DFT results

## Si(001)-2×1, clean, simulated with four surface dimers per cell, neutral Al atom on Si's site, lateral cell area of 1.18 nm²
r²SCAN+rVV10 results
remark: this method missed its lab check; may include the trapping of the dopant's carrier
surface-layer segregation energy, referenced to the ninth layer, negative if favourable: -1.23 eV
segregation energy to the 2nd atomic layer from the 9th (negative = energetically favored): -0.59 eV
E_seg(9→3), inter-row site, negative = favourable: -0.46 eV
E_seg(9→3), site below a dimer row, negative = favourable: -0.80 eV
fourth-layer segregation energy between the dimer rows, referenced to the ninth layer, negative if favourable: -0.26 eV
ΔE_seg (L9 → L4, sub-dimer-row site), <0 favourable: -0.07 eV

## clean Si(001)-2×1, strained by −3.0% in its plane, neutral Ge atom on Si's site, 2.22 nm² cell
rev-vdW-DF2//r²SCAN+rVV10 results
remark: r2SCAN+rVV10 missed its lab check
surface-layer segregation energy, referenced to the ninth layer, negative if favourable: -0.45 eV
segregation energy to the 2nd atomic layer from the 9th (negative = energetically favored): -0.04 eV
E_seg(9→3), inter-row site, negative = favourable: -0.04 eV
E_seg(9→3), site below a dimer row, negative = favourable: 0.00 eV
fourth-layer segregation energy between the dimer rows, referenced to the ninth layer, negative if favourable: -0.04 eV
ΔE_seg (L9 → L4, sub-dimer-row site), <0 favourable: 0.02 eV

## clean Si(001)-2×1, strained by +1.5% in its plane, neutral Sn atom on Si's site, 2.44 nm² cell
RPBE//r²SCAN+rVV10 results
remark: r2SCAN+rVV10 missed its lab check
surface-layer segregation energy, referenced to the ninth layer, negative if favourable: -1.02 eV
segregation energy to the 2nd atomic layer from the 9th (negative = energetically favored): -0.32 eV
E_seg(9→3), inter-row site, negative = favourable: -0.35 eV
fourth-layer segregation energy between the dimer rows, referenced to the ninth layer, negative if favourable: -0.24 eV
ΔE_seg (L9 → L4, sub-dimer-row site), <0 favourable: 0.11 eV
segregation energy to the 6th atomic layer from the 9th (negative = energetically favored): -0.01 eV

## clean (001) surface of silicon with 2×1 periodicity, neutral As atom on Si's site, lateral cell area of 2.36 nm²
r²SCAN+rVV10 results
remark: this method missed its lab check
surface-layer segregation energy, referenced to the ninth layer, negative if favourable: -1.34 eV
segregation energy to the 2nd atomic layer from the 9th (negative = energetically favored): -0.33 eV
E_seg(9→3), inter-row site, negative = favourable: -0.08 eV
E_seg(9→3), site below a dimer row, negative = favourable: -0.33 eV
fourth-layer segregation energy between the dimer rows, referenced to the ninth layer, negative if favourable: -0.13 eV
ΔE_seg (L9 → L4, sub-dimer-row site), <0 favourable: -0.43 eV

## clean (001) surface of silicon with 2×1 periodicity, neutral C atom on Si's site, lateral cell area of 2.36 nm²
RPBE//r²SCAN+rVV10 results
remark: r2SCAN+rVV10 missed its lab check
surface-layer segregation energy, referenced to the ninth layer, negative if favourable: -0.74 eV
segregation energy to the 2nd atomic layer from the 9th (negative = energetically favored): -0.21 eV
E_seg(9→3), inter-row site, negative = favourable: 0.36 eV
E_seg(9→3), site below a dimer row, negative = favourable: -0.67 eV
fourth-layer segregation energy between the dimer rows, referenced to the ninth layer, negative if favourable: 0.26 eV
ΔE_seg (L9 → L4, sub-dimer-row site), <0 favourable: -0.60 eV